crystal  symmetry  system  method  remark  result
the reaction cyclo[C(CHC)CH(O)CHCHCHCH]* + O* → cyclo[C(CHC)CH(O)CHCCHCH]* + OH* on Ru(10-11)  -  -  r2SCAN+rVV10//rev-vdW-DF2  the same calculation in rev-vdW-DF2 missed its lab check  Ea relative to separately adsorbed reactants 1.50 eV
a free-standing (010) film of 7 cation layers cut from monoclinic (P21/c) HfO2  -  bare  r2SCAN+rVV10  not checked against measurements  ⟨dM–O⟩ for surface μ_2-O 1.98 Å; average Bader charge of 2-fold coordinated surface O -1.24 e; ⟨dM–O⟩ for surface μ_4-O 2.21 Å; average Bader charge of 4-fold coordinated surface O -1.37 e
XeF2 adsorbed on fluorinated monoclinic ZrO2(-111), with 18.0 F per nm²  -  coverage 0.75 per nm², intact  HSE06-D3//r2SCAN+rVV10  not checked against measurements; the surface is metastable, as it has a lower form; a bond of the surface opens  adsorption energy E_ads (negative = exothermic) -0.98 eV
quartz (silica)  P3221, trigonal  C_O-C_Si, charge +1, spin 1/2, about C1 symmetry, nucleus: Si with 3 O at 1.60 to 1.62 Å and 1 C at 1.93 Å, 1.93 Å from the atom with the most spin  PBEsol on HSE06 geometries  the isotropic part lacks core polarization  ²⁹Si isotropic hyperfine coupling constant 33.5 MHz; silicon-29 dipolar hyperfine coupling constant (A∥ − A_iso)/2 1.20 MHz
cleavage of the Al–O bond by HBr in water for the Al(OH)2(H2O)-OAl(OH)2(H2O) cluster model of Al2O3  -  explicit solvation by 3 extra waters, 1 molar etchant in preassociated form, direct channel, not via an adduct  ωB97M-V/SMD//B3LYP-D4  this method missed its lab check; the change with temperature is unreliable; the metal has fewer neighbors than in many solids, so may react far more easily than its film; the metal may hold too few waters; ωB97M-V's barriers on metals are below measured ones; forms with a further bridge, which can be much lower, were left out  effective activation Gibbs energy at 80 °C (maximum rise above the lowest preceding minimum, reactants included) 49.9 kJ/mol; base-10 logarithm of the per-bond Eyring rate in s⁻¹ at 80 °C and a pre-associated etchant concentration of 1 mol L⁻¹ 5.5
lone titanium adatom on suspended monolayer 1H-MoS2 with one Mo and three of its coordinating S atoms missing, cut from the upper surface  -  at the site where it settles coming from above, 77 atoms per repeat unit of the sheet  HSE06+rVV10 on r2SCAN+rVV10 geometries  -  top filled electronic level, measured from the vacuum level on the side where the atom sits -6.26 eV; LUMO energy referenced to vacuum at the atom-bearing face -5.31 eV
clean C54-TiSi2(001) slab  -  Si atom (bonded to 3 H and N, and to Si and Ti of the surface) of intact adsorbed trisilylamine, coverage 0.64 × 10¹⁴ cm⁻²  r2SCAN+rVV10  the thin slab distorts; the surface is metastable, as it has a lower form; at best metastable, as a reacted form is lower; a bond of the surface opens  length of the shortest silicon–hydrogen bond 1.50 Å; longest Si–H bond length 1.70 Å; Si–N bond length 1.80 Å; Si–Si bond length to the surface 2.46 Å; d(Si–Ti_surf) 2.63 Å; perpendicular height above the outermost heavy atom of the adsorbate-free substrate 1.7 Å
hydroxylated α-Al2O3(0001), with 15.3 bridging OH per nm²  -  reaction O-H* + O-WCl4* → (O)2WCl3* + HCl (later ligand exchange; following O-H* + WCl5 → O-WCl4* + HCl; the grafted W is bonded to one O of the surface), 1.37 nm² cell  RPBE//r2SCAN+rVV10  not checked against measurements  reaction energy with products at infinite separation 0.43 eV; E_rxn to the isolated products, best site sampled 0.25 eV; energy of reaction to the adsorbed products (desorption not included) 0.36 eV; E_des of the gaseous product 0.08 eV